{"compound": "FrIBrCl", "space_group": "R3m", "system": "selenium substituting for iodine (Se_I), 1 out of 8", "method": "PBEsol", "net spin moment of the cell [μB]": 1, "largest spin moment on one atom [μB]": 0.431}
{"compound": "Ga3NPAs", "space_group": "P3m1", "system": "neutral gallium vacancy defect (Vac_Ga) (site 4 of 6), 36-atom supercell", "method": "optPBE-vdW", "remark": "doubtful", "net spin moment of the cell [μB]": 1}
{"compound": "Mg2VO4", "space_group": "Fd-3m", "system": "Sc substituting for V, 1 in 4", "method": "HISS", "net spin moment of the cell [μB]": 2, "largest spin moment on one atom [μB]": 0.816}
{"compound": "ilmenite-type nickel titanium oxide", "system": "molybdenum substituting for titanium (Mo_Ti), 1 out of 8", "method": "AM05", "remark": "not the ground state; doubtful", "net spin moment of the cell [μB]": 14, "largest spin moment on one atom [μB]": 1.486}
{"compound": "SnHgAg2Se2Te2", "space_group": "C2", "system": "manganese substituting for silver (Mn_Ag), 1 out of 8", "method": "PBEsol", "remark": "doubtful: the moment doesn't fit the electron count, so bands are partly filled on this k-mesh", "net spin moment of the cell [μB]": 4.335, "largest spin moment on one atom [μB]": 4.023}
{"compound": "Sr3ZnPtO6", "space_group": "R-3c", "system": "Rh substituting for Pt, 1 in 4", "method": "r2SCAN", "net spin moment of the cell [μB]": 1, "largest spin moment on one atom [μB]": 0.585}
{"compound": "AlGa2BN4", "space_group": "P-42m", "system": "neutral nitrogen vacancy defect (Vac_N), 32-atom supercell", "method": "PBEsol", "net spin moment of the cell [μB]": 1, "largest spin moment on one atom [μB]": 0.120}
{"compound": "Mg2SiO4", "space_group": "P-3m1", "system": "Ta substituting for Mg (site 1 of 2), 1 in 8", "method": "r2SCAN+SOC", "net spin moment of the cell [μB]": 2.969, "largest spin moment on one atom [μB]": 1.986, "largest orbital moment on one atom, in size [μB]": 0.231}
{"compound": "ZrGeO4", "space_group": "C2/c", "system": "In substituting for Ge, 1 in 4", "method": "LDA", "net spin moment of the cell [μB]": 1, "largest spin moment on one atom [μB]": 0.104}
{"compound": "palmierite-type Ba3Nb2O8", "space_group": "R-3m", "system": "As substituting for O (2-fold site), 1 in 16", "method": "r2SCAN", "net spin moment of the cell [μB]": 1, "largest spin moment on one atom [μB]": 0.405}
{"compound": "ZrO2", "space_group": "Pca21", "system": "Cu substituting for Zr, 1 in 8", "method": "r2SCAN+rVV10", "net spin moment of the cell [μB]": 1, "largest spin moment on one atom [μB]": 0.403}
{"compound": "LiBaBO3", "space_group": "P21/c", "system": "Ge substituting for B, 1 in 8", "method": "r2SCAN+rVV10", "net spin moment of the cell [μB]": 1, "largest spin moment on one atom [μB]": 0.128}
{"compound": "SnVMo2S8", "space_group": "P3m1", "system": "indium substituting for molybdenum (In_Mo) (site 1 of 2), 1 out of 6", "method": "vdW-DF-cx", "remark": "doubtful", "net spin moment of the cell [μB]": 2.247}
{"compound": "cubic double perovskite strontium aluminum niobate", "system": "cadmium substituting for niobium (Cd_Nb), 1 out of 4", "method": "WC", "remark": "doubtful: the moment doesn't fit the electron count, so bands are partly filled on this k-mesh", "net spin moment of the cell [μB]": 2.747, "largest spin moment on one atom [μB]": 0.247}
{"compound": "TiAuAl", "space_group": "F-43m", "system": "Hg substituting for Al, 1 in 8", "method": "r2SCAN+rVV10", "remark": "doubtful: the moment doesn't fit the electron count, so bands are partly filled on this k-mesh", "net spin moment of the cell [μB]": 0.791, "largest spin moment on one atom [μB]": 0.184}
{"compound": "ZnLiNaO2", "space_group": "C2/m", "system": "cobalt substituting for lithium (Co_Li), 1 out of 6", "method": "r2SCAN", "net spin moment of the cell [μB]": 2, "largest spin moment on one atom [μB]": 2.028}
{"compound": "Ga3B2As5", "space_group": "Imm2", "system": "neutral arsenic vacancy defect (Vac_As) (next to 2 B and 2 Ga), 50-atom supercell", "method": "PBEsol", "remark": "doubtful: it relaxed to a cell whose proportions differ from the given one's by over 8%", "net spin moment of the cell [μB]": 0.834, "largest spin moment on one atom [μB]": 0.160}
{"compound": "ordered GaP0.625As0.375", "space_group": "R3m", "system": "neutral antisite gallium on the phosphorus sublattice (Ga_P) (site 2 of 5), 48-atom supercell", "method": "BEEF-vdW", "remark": "doubtful: the moment doesn't fit the electron count, so bands are partly filled on this k-mesh", "net spin moment of the cell [μB]": 0.954, "largest spin moment on one atom [μB]": 0.137}
{"compound": "hexagonal lithium peroxide", "space_group": "P6_3/mmc", "system": "copper substituting for lithium (Cu_Li) (site 2 of 2), with 25% copper", "method": "r2SCAN", "net spin moment of the cell [μB]": 2, "largest spin moment on one atom [μB]": 0.790}
{"compound": "thallium aluminum molybdate (TlAlMo2O8)", "space_group": "P-3m1", "system": "neutral molybdenum vacancy defect (Vac_Mo), 36-atom supercell", "method": "WC", "net spin moment of the cell [μB]": 6, "largest spin moment on one atom [μB]": 1.177}
{"compound": "BaSi2", "space_group": "P4332", "system": "Ti substituting for Ba, 1 in 8", "method": "r2SCAN0", "net spin moment of the cell [μB]": 2, "largest spin moment on one atom [μB]": 1.633}
{"compound": "ordered Hf0.5Ti2.5N2O3", "space_group": "Cm", "system": "vanadium substituting for titanium (site 2 of 5), 1 out of 15", "method": "r2SCAN+rVV10", "net spin moment of the cell [μB]": 1, "largest spin moment on one atom [μB]": 0.712}
{"compound": "SnRhZrLi", "space_group": "F-43m", "system": "neutral rhodium vacancy defect (Vac_Rh), 32-atom supercell", "method": "r2SCAN+D3(BJ)", "net spin moment of the cell [μB]": 1, "largest spin moment on one atom [μB]": 0.069}
{"compound": "CdCuAgSiS4", "space_group": "I-4", "system": "antimony substituting for sulfur (Sb_S), 1 out of 16", "method": "PBEsol", "remark": "doubtful", "net spin moment of the cell [μB]": 0.333, "largest spin moment on one atom [μB]": 0.057}
{"compound": "C40 chromium disilicide", "space_group": "P6_222", "system": "gold substituting for chromium (Au_Cr), 1 out of 9", "method": "PBEsol", "net spin moment of the cell [μB]": 1, "largest spin moment on one atom [μB]": 0.337}
{"compound": "wolframite-type zinc molybdate", "system": "arsenic substituting for zinc (As_Zn), 1 out of 4", "method": "BEEF-vdW", "net spin moment of the cell [μB]": 0.999}
{"compound": "ordered In0.875Al0.125As0.625Sb0.375", "space_group": "Pm", "system": "tin substituting for arsenic (Sn_As) (site 1 of 5), 1 out of 10", "method": "PBEsol", "remark": "doubtful", "net spin moment of the cell [μB]": 0.255, "largest spin moment on one atom [μB]": 0.046}
{"compound": "Na2CsH2F", "space_group": "Immm", "system": "neutral sodium vacancy defect (Vac_Na), 30-atom supercell", "method": "r2SCAN", "net spin moment of the cell [μB]": 0.995, "largest spin moment on one atom [μB]": 0.126}
{"compound": "BiTaO4", "space_group": "P-1", "system": "Sr substituting for Ta (site 1 of 2), 1 in 4", "method": "WC", "net spin moment of the cell [μB]": 0.999, "largest spin moment on one atom [μB]": 0.195}
{"compound": "wurtzite-stannite copper zinc silicon selenide", "system": "arsenic substituting for zinc (As_Zn), 1 out of 4", "method": "PBEsol", "net spin moment of the cell [μB]": 1, "largest spin moment on one atom [μB]": 0.314}
{"compound": "VMgO3", "space_group": "Cmcm", "system": "phosphorus substituting for oxygen (P_O) (2-fold site), 1 out of 18", "method": "PBEsol", "net spin moment of the cell [μB]": 5, "largest spin moment on one atom [μB]": 0.770}
{"compound": "OsSr2H6", "space_group": "Fm-3m", "system": "neutral strontium vacancy defect (Vac_Sr), 72-atom supercell", "method": "r2SCAN+D3(BJ)", "net spin moment of the cell [μB]": 2, "largest spin moment on one atom [μB]": 0.238}